Simulation summary

When the (11-20) surface of In5P2AsSb2 [R3m] (6.5 Å film) is calculated with r2SCAN, the electron affinity (EA) is 4.41 eV.
We ran PBE on zirconium-site bismuth (Bi_Zr) in strontium zirconium oxide (SrZrO3) [Imma] (substituted fraction x = 1/6) and found that its computed largest spacing between adjacent energy levels near the Fermi level is 2.046 eV and its computed occupied-unoccupied gap is 0.000 eV.
When the (100) facet of TaW intermetallic [Cmmm] (11.2 Å thick) is calculated with PBEsol, the specific surface energy is 3.80 J/m2.
When In6GaB2Al3Sb12 [P1] is calculated with MACE-MPA-0 (machine-learned potential), the incompressibility is 47 GPa.
We ran LDA on oxygen-site phosphorus (P_O) (site 1 of 3) in ordered Ge0.25Si0.75O2 [Cmmm] (substituted fraction x = 1/16) and found that its total magnetization of the cell is 1 Bohr magnetons and its highest spin magnetic moment among all atomic sites is 0.384 Bohr magnetons.
When the (010) facet of C54 TiSi2 [Fddd] (8.3 Å thick) is calculated with SevenNet-0 (machine-learned potential), the specific surface energy is 1.42 J/m2.
We ran PET-OMat-S (machine-learned potential) on a neutral Ti-on-Al antisite in Ti2AlC MAX phase [P63/mmc] (32-atom cell, from the pure elements) and found that its ΔEf is 1.14 eV.
We ran HSE06@PBE on a sheet of MoSTe [Cm] (2 layers) and found that its ionization potential is 5.05 eV.
Measurements on bulk ZrO2 (phase not stated) find a band gap of 5.8 eV. We ran PBEsol on the (010) surface of ZrO2 [Pca21] (15.2 Å film) and found that its computed band-gap energy is 3.40 eV.
When the (10-10) facet of gallium aluminum indium nitride (Ga3AlIn2N6) [P31m] (14.8 Å thick) is calculated with HSE06@PBE, the computed band-gap energy is 2.40 eV.
We ran LDA on the (010) facet of iridium platinum silicide (IrPtSi2) [Pmc2_1] (12.0 Å thick) and found that its workfunction is 4.78 eV.
When a (001)-oriented film of vanadium carbide (VC) (thickness of about 8 Å, with substitution of the outermost V by Zr) is calculated with PBE, the near-Fermi-level density of states (DOS, window half-width ≈ 0.2 eV) is 0.482 states/eV per atom.